Calculated properties

Crystal  Space group  Case  Theory  Surface energy [J m⁻²]
(0 1 0)-oriented Ge1 Pd1 Zr1 surface  P2₁/m  5.9 Å thick  PET-OMAD-S (machine-learned potential)  2.09